Computed values

ordered BaMg₁.₅Cd₀.₅As₂ (space group P4̄m2), carriers: both by HSE06 → least vertical distance from the holes' band to the next, near its edge, in HSE06 0.30 eV, contrast between the electrons' and the holes' directions in HSE06 73.0, mean mass of the heavier carrier in HSE06 0.60 mₑ
Ba₃Mg₂Cd₄As₆ (space group I4/mmm), carriers: both by HSE06 → least vertical distance from the holes' band to the next, near its edge, in HSE06 0.31 eV, contrast between the electrons' and the holes' directions in HSE06 91.9, mean mass of the heavier carrier in HSE06 0.52 mₑ
InGeSe (space group R-3m), carriers: both by HSE06 → least vertical distance from the holes' band to the next, near its edge, in HSE06 0.32 eV, contrast between the electrons' and the holes' directions in HSE06 9.5, mean mass of the heavier carrier in HSE06 0.22 mₑ
InGe2Te (space group P-3m1), carriers: both by HSE06 → least vertical distance from the holes' band to the next, near its edge, in HSE06 0.24 eV, contrast between the electrons' and the holes' directions in HSE06 78.4, mean mass of the heavier carrier in HSE06 0.27 mₑ
kesterite-type CuZn₂InS₄, carriers: holes by HSE06 → least vertical distance from the holes' band to the next, near its edge, in HSE06 0.01 eV
TiSnO₃ (space group P3̄1c), carriers: holes by HSE06 → least vertical distance from the holes' band to the next, near its edge, in HSE06 0.64 eV
Li2SiP2 (space group Fdd2), carriers: both by HSE06 → least vertical distance from the holes' band to the next, near its edge, in HSE06 0.15 eV
PdPtSe₂ (space group Pmmm), carriers: both by HSE06 → least vertical distance from the holes' band to the next, near its edge, in HSE06 0.73 eV, contrast between the electrons' and the holes' directions in HSE06 2.2, mean mass of the heavier carrier in HSE06 0.68 mₑ
TiSe2S (space group P21/m), carriers: both by HSE06 → least vertical distance from the holes' band to the next, near its edge, in HSE06 0.10 eV, contrast between the electrons' and the holes' directions in HSE06 5.8, mean mass of the heavier carrier in HSE06 0.89 mₑ
CdZn₂BeTe₄ (space group P4̄m2), carriers: both by HSE06 → least vertical distance from the holes' band to the next, near its edge, in HSE06 0.10 eV, greater of the two carriers' density-of-states masses in HSE06 0.35 mₑ
ZrSe₂S (space group P2₁/m), carriers: both by HSE06 → least vertical distance from the holes' band to the next, near its edge, in HSE06 0.04 eV, contrast between the electrons' and the holes' directions in HSE06 85.9, mean mass of the heavier carrier in HSE06 1.31 mₑ